Calculated properties

We ran LDA on C<sub>6</sub>Nb<sub>2</sub>Si<sub>3</sub>W [No. 156] and found that its density of states within about 0.4 eV of the Fermi energy is 0.294 states/eV per atom. When CSe<sub>2</sub> [No. 205] is calculated with optB88-vdW, the cell volume per atom is 29.7 Å³/atom. We ran LDA on Ge3Cl2Br4 [P-3m1] and found that its onset energy of strong light absorption (abs. coeff. 10/μm) is 3.063 eV, its reflectance R at λ = 589 nm is 23.81 %, its n(589 nm) is 2.906, its k at 589 nm is 0.007, its n(193 nm) is 0.949 and its k at 193 nm is 2.165. When ordered Cd<sub>0.375</sub>Zn<sub>0.625</sub>S<sub>0.5</sub>Se<sub>0.5</sub> [No. 156] is calculated with Stillinger-Weber (force field), the polycrystalline shear modulus in the Voigt-Reuss-Hill approximation is 33.92 GPa, the Hill Young's modulus E<sub>H</sub> is 87.76 GPa, the elastic modulus C<sub>11</sub> is 117.5 GPa, the elastic modulus C<sub>12</sub> is 48.88 GPa, the elastic modulus C<sub>13</sub> is 45.02 GPa and the elastic modulus C<sub>33</sub> is 125.1 GPa. We ran PET-OMat-S (machine-learned potential) on Bi4SSe5 [C2/m] and found that its polycrystalline shear modulus in the Voigt-Reuss-Hill approximation is 12.86 GPa, its Hill Young's modulus E<sub>H</sub> is 31.84 GPa, its polycrystalline Poisson's ratio ν (Hill average) is 0.238, its longitudinal sound speed in the polycrystalline material is 2.372 km s⁻¹, its polycrystalline shear wave velocity is 1.391 km s⁻¹ and its θ<sub>D</sub>^el is 145.3 K. When AgBaScTe<sub>3</sub> [No. 63] is calculated with HSE06, the calculated bandgap is 0.95 eV. When As<sub>2</sub>AuBa<sub>2</sub>Cu [No. 12] (+2.25% shear strain between [010] and [100]) is calculated with r2SCAN, the calculated bandgap is 0.00 eV. When a 2D form of S<sub>2</sub>Sn is calculated with HSE06@PBE, the ionisation energy is 7.37 eV.